Calculated properties

1. GaAl5N6 in R3: SevenNet-l3i5 (machine-learned potential) ΔH_f -1.3 eV atom⁻¹
2. Y3Ni6Si2 in Im-3m: DFT-PBE ΔH_f -0.7 eV atom⁻¹
3. CoNi₄Pd₅ in P-6m2, hexagonal: DFT-PBE (remark: doubtful: it includes the strain energy of another functional's geometry) ΔH_f 0.2 eV atom⁻¹
4. Pb₂HgF₆ in I4/mmm, tetragonal: DFT-PBEsol ΔH_f -1.9 eV atom⁻¹
5. TiNbSiGe in Pmm2: PET-OMAD-S (machine-learned potential) ΔH_f -0.5 eV atom⁻¹
6. In3Al3P2Sb4 in P3m1: PET-MAD-S 1.6 (machine-learned potential) ΔH_f -0.3 eV atom⁻¹
7. Mg₄HfSiO₈ in C2/m, monoclinic: DFT (r2SCAN) (remark: doubtful: it includes the strain energy of another functional's geometry) ΔH_f -3.1 eV atom⁻¹
8. Cd₄Be₂S₃Se₃ in P3m1, trigonal: rSCAN (remark: doubtful: it includes the strain energy of another functional's geometry) ΔH_f -0.7 eV atom⁻¹
9. InAlPAs in Pm: DFT-PBEsol ΔH_f -0.3 eV atom⁻¹
10. Nb₂CIn MAX phase: DFT-PBEsol ΔH_f -0.5 eV atom⁻¹
11. NbCo₂Cu in P3m1, trigonal: DFT-PBEsol ΔH_f 0.2 eV atom⁻¹
12. NbVN₂ in P-6m2, hexagonal: DFT-PBE ΔH_f -1.1 eV atom⁻¹